Fe-Al compound Fe2Al (I4/mmm, no. 139); r2SCAN meta-GGA; heat of formation: -0.20 eV atom⁻¹
Zr3B4S (P6_3/mmc, no. 194); r2SCAN meta-GGA; magnetic moment: 0.00 μB per atom
calcium beryllium phosphide CaBeP2 (P2_1/m, no. 11), NSP calculation; r2SCAN meta-GGA; ρ: 2.65 g/cm³; cohesive energy per atom: 4.03 eV atom⁻¹
barium scandium iridium oxide Ba3Sc2IrO9 (P-3m1, no. 164); HSE06, on the structure from r2SCAN, of the electrons alone, at long wavelengths; optical refractive index: 2.204; birefringence: 0.067
mercury zinc beryllium telluride HgZn2Be7Te10 (P-4m2, no. 115), temperature: 300; r2SCAN+rVV10; 4-phonon to total scattering rate ratio for heat-carrying modes (phonon BTE, r2SCAN, 300 K): 13.0 %; κ-weighted median phonon MFP (r2SCAN, BTE, 300 K): 42.2 nm
MoRuB4 (Pmmn), (101) surface; r2SCAN meta-GGA; electron work function: 4.56 eV
tin oxide SnO2 (Pbca, no. 61); r2SCAN meta-GGA; ρ: 6.61 g/cm³; ΔE vs. competing phases: 62 meV per atom; cohesive energy per atom: 4.79 eV atom⁻¹; vs measured: SnO2 (P42/mnm): cohesive energy = 1381.1 kJ/mol (atomisation enthalpy at 298 K); SnO2 (cassiterite, P42/mnm): density = 6.95 g/cm³ (single crystal)
W2Si3As3S4 (P-6, no. 174), temperature: 300; Boltzmann equation in r2SCAN+rVV10; isotropic average of the lattice thermal conductivity tensor at 300 K (Boltzmann transport, r2SCAN meta-GGA): 62.37 W/mK; minimum principal component of κph(300 K) from the BTE at the r²SCAN level: 1.45 W/mK; κL anisotropy (max/min) at 300 K from the r²SCAN phonon BTE: 63.93; mean relative spectral width of the phonon modes at 300 K from Boltzmann transport theory at the r²SCAN level: 0.19 %; fractional contribution of intermode tunnelling to κph at T = 300 K from the phonon Boltzmann equation in r2SCAN: 0.69 %
ZnAlAsTe (R3m); r2SCAN+rVV10; modulus of rigidity (G): 34 GPa; Young's modulus: 86 GPa
monoclinic Ga2O3; HSE06 hybrid DFT; calculated direct band gap: 4.20 eV; calculated band gap including spin-orbit coupling: 4.18 eV; vs measured: smallest direct gap = 4.9 eV (β, ARPES), band gap = 4.8 eV (approximate)
PbGe2I6 (R-3, no. 148); HSE06 hybrid DFT; calculated direct band gap: 2.68 eV
LiTlS (P4/nmm); r2SCAN meta-GGA; volume per atom: 22.2 Å³/atom
YTiSbO6 (Pna2_1, no. 33), temperature: 300; Boltzmann equation in r2SCAN; directionally averaged lattice contribution to the thermal conductivity at 300 K (DFT, r2SCAN): 8.36 W/mK; minimum principal component of κph(300 K) from the BTE at the r²SCAN level: 6.76 W/mK; κL anisotropy (max/min) at 300 K from the r²SCAN phonon BTE: 1.45; mean phonon Γ/ω (r2SCAN, 300 K): 1.3 %; fractional contribution of intermode tunnelling to κph at T = 300 K from the phonon Boltzmann equation in r2SCAN: 6.64 %
scandium rhodium germanide ScRhGe (Pnma, no. 62); r2SCAN meta-GGA; ρ: 7.34 g/cm³; ΔE vs. competing phases: -61 meV per atom; cohesive energy per atom: 5.50 eV atom⁻¹; density of states at the Fermi energy: 0.34 per eV per atom
Ag2TiO3 (P-1), temperature: 300; r2SCAN+U; lattice thermal conductivity along the c axis at 300 K (BTE, r2SCAN+U): 1.06 W/mK
copper germanide CuGe2 (Fm-3m, no. 225), (331) face; r2SCAN meta-GGA; electron work function: 4.63 eV
TiWO4 (C2/m); r2SCAN+rVV10; magnetic moment: 0.00 μB per atom
molybdenum nitride Mo2N (P6_3/mmc, no. 194); r2SCAN meta-GGA; magnetic moment: 0.00 μB per atom
Al2SeO6 (P321, no. 150); r2SCAN meta-GGA; volume per atom: 8.9 Å³/atom
SrTeO3 (C2/c, no. 15); HSE06 hybrid DFT; calculated direct band gap: 4.28 eV; ρ: 4.61 g/cm³; ΔE vs. competing phases: -14 meV per atom; vs measured: SrTeO3 (phase not stated): density = 4.82 g/cm³
lithium silver antimonide Li5Ag4Sb3 (P31m, no. 157); r2SCAN meta-GGA; calculated energy gap: 0.00 eV
In3AsSe3 (Cm, no. 8); perturbation theory (r2SCAN); ε_inf specified in the AMSET settings: 8.0
Ga3Hf4N4Cl4 (P-1, no. 2); r2SCAN+rVV10; volume per atom: 18.1 Å³/atom
Mg2AsI6F(01-1) (P-1, no. 2); r2SCAN meta-GGA; γ_surf: 0.08 J/m2
stannite Cu2HgGeS4 (I-42m, no. 121); r2SCAN meta-GGA; ρ: 5.52 g/cm³; ΔE vs. competing phases: -1 meV per atom; cohesive energy per atom: 3.37 eV atom⁻¹; vs measured: density = 5.5339 g/cm³ (tetragonal, low-temperature modification, X-ray density)
neodymium nitride NdN (P6_3mc, no. 186); HSE06 hybrid DFT (remark: 4f levels left out); calculated direct band gap: 2.57 eV; calculated band gap including spin-orbit coupling: 2.27 eV
wurtzite CdO (P63mc); HSE06 hybrid DFT; calculated energy gap: 1.11 eV; vs measured: CdO (phase not stated): band gap = 0.84 eV (100 K, indirect, thermoreflectance)
Li5Te4F (I-4, no. 82); r2SCAN+rVV10; heat of formation: -1.18 eV atom⁻¹
copper vanadium oxide CuVO3 (R-3c, no. 167); r2SCAN meta-GGA; calculated energy gap: 0.00 eV
CaHf6TiCo6PtSb7As (R3m, no. 160); r2SCAN meta-GGA; ρ: 9.85 g/cm³; ΔE vs. competing phases: 17 meV per atom; cohesive energy per atom: 5.11 eV atom⁻¹
thallium yttrium telluride TlYTe2 (R-3m, no. 166), temperature: 600, bands: hse06, carriers: holes, doping: 19; AMSET without the carriers' screening of phonons (r2SCAN's bands fitted to HSE06's, with spin-orbit coupling); p-type Seebeck coefficient S (10¹⁹ cm⁻³, 600 K, AMSET): 190 μV K⁻¹; AMSET power factor S²σ at optimal hole doping at 600 K: 3.1 μW/(cm K²); AMSET best-axis power factor S²σ at optimal hole doping at 600 K: 3.8 μW/(cm K²); ratio of the maximum p-type power factor along the best axis to the worst-axis power factor at the same carrier concentration (AMSET, 600 K): 1.3; ZT_max (p-type, T = 600 K, κph assumed): 0.16
Hf2(O2)F6 (Cmmm, no. 65); r2SCAN+rVV10; ρ: 6.34 g/cm³; ΔE vs. competing phases: 262 meV per atom; cohesive energy per atom: 5.85 eV atom⁻¹